[PBEsol] W [Im-3m], randomly placed Si atoms on W sites, 12.0 per 100 lattice sites: typical dNN(Si–Si) = 3.03 Å, typical nearest-neighbor distance from Si to W = 2.66 Å, typical dNN(W–W) = 2.68 Å
[ωB97X-D3(BJ)] gaseous CFClBr2⁻, doublet, anion of: dibromochlorofluoromethane: largest bromine–carbon–chlorine bond angle = 111 deg, smallest ∠(Br–C–F) = 104 deg, largest bromine–carbon–fluorine bond angle = 108 deg, Cl-C-F bond angle = 108 deg
[HSE06] β-Si3N4 [P63/m], interstitial H, in its lowest form at each charge (remark: not checked against measurements): variation in defect formation energy with Fermi level at the top of the valence band, charge state -1, isotropic volume change of -1.5% = 102 meV, variation in defect formation energy with Fermi level at the top of the valence band, charge state -1, isotropic volume change of +1.5% = -101 meV, E_form(ε_biax = -2%) − E_form(ε_biax = 0), (001) plane, q = -1, EF = EV = 282 meV, E_form(ε_biax = +2%) − E_form(ε_biax = 0), (001) plane, q = -1, EF = EV = -327 meV, change in defect formation energy at -1% strain under uniaxial stress along [100] for charge state -1, most favorable orientation, Fermi level at the VBM = 13 meV, change in defect formation energy at +1% strain under uniaxial stress along [100] for charge state -1, most favorable orientation, Fermi level at the VBM = -102 meV
[ωB97M-V with measured sublimation enthalpies] reaction 1/3 Ru3(CO)12(g) + 2 O2(g) → Ru(s) + 4 CO2(g) (remark: this method missed its lab check): ΔH(298 K) of reaction = -10.16 eV
[r2SCAN+rVV10] Si0.5Ge0.5(100)-(2×1) with H-capped dimers (one H per dimer atom) and adsorbed C2H2, adsorbed without dissociation, 0.82/nm² (remark: one random arrangement of the alloy; at best metastable, as a reacted form is lower in r2SCAN+rVV10; some Bader basins are ill defined): q_ads (Bader, net) = 0.00 e
[HSE06 (partly with r2SCAN force constants) + T-matrix and Boltzmann transport] rutile SnO2 [P42/mnm], Ge on Sn's site, neutral, averaged over directions (remark: the same calculation in r2SCAN missed its lab check): defect concentration for a 10% reduction in lattice thermal conductivity at 300 K = 1.1e+20 cm⁻³
[r2SCAN] amorphous In-Ga mixed oxide with a molar In-to-Ga ratio of 1:1, Ga atom (neighbours O at 1.85, 1.87 and 1.88 Å; H at 1.54 Å; nearest metal Ga at 3.00 Å; 1.54 Å from the defect) at an O vacancy holding one H (charge -1; as H on metal; the missing O was bonded to 2 In and 1 Ga; nearest metals In at 1.8 Å, In at 2.1 Å, Ga at 2.1 Å, In at 3.7 Å and Ga at 3.7 Å) (remark: such values missed their lab check; a learned potential made the glass; metals trap two of the electrons, and in HSE06 such forms are almost never as stable as charge +1): nuclear quadrupole coupling constant C_Q of ⁷¹Ga = -23.8 MHz, asymmetry ηQ of the quadrupole coupling tensor = 0.64
[optB88-vdW//rev-vdW-DF2] reaction CH2CN* + O* → CHCN* + OH* on the Co(0001) surface (remark: not checked against measurements): reaction energy relative to isolated adsorbed species, without coadsorbate interactions = 0.51 eV
[PBE0-D3(BJ)/SMD//B3LYP-D4] aqueous-phase Si–O bond scission by H3PO4 + H3O⁺ in the SiO2 model cluster Si(OH)3-OSiH3, associative route in 1 M pre-associated etchant with 3 extra explicit solvent waters (remark: this method missed its lab check; a lower path may exist): Gibbs free energy of activation ΔG‡ at 25 °C for the greatest climb from the reactants or any previously reached minimum = 66.8 kJ mol⁻¹, log10 of the reaction rate per bond in 1/s from the Eyring equation at 25 °C with the preassociated etchant complex at 1 M = 1.1
[r2SCAN] twin boundary parallel to (-111) in β-phase Ga2O3 (remark: not checked against measurements): work of separation from the relaxed surface energies of the pristine crystal = 1.96 J/m^2, W_sep (perfect crystal, cleaved on the boundary planes) = 3.08 J/m^2
[r2SCAN+rVV10] metal-ferroelectric-metal stack of (111)-oriented Pca2_1 Hf0.5Zr0.5O2 and Rh(111) electrodes at zero bias, film thickness 8 cation planes, chemically ordered alloy, face-centered cubic rhodium strained in-plane to match the film, atomically sharp interfaces, single-domain state, P measured from cubic fluorite (remark: not checked against measurements): minimum in-plane principal strain applied to the electrode to match the film (positive for tension) = 0.5 %, electrode ε1 (higher principal value, matched to film, tensile +) = 3.2 %
[r2SCAN+rVV10] wurtzite GaN with B on 4.17% of the cation sites, (0001) film at +2% biaxial strain, one quasi-random Ga46B2N48 cell, single domain (remark: not checked against measurements): piezoelectric tensor element e33 = 0.99 C m⁻², piezoelectric tensor element e31 = -0.23 C m⁻², piezoelectric tensor element e15 = -0.16 C m⁻², effective e31 of a clamped film = -0.47 C m⁻²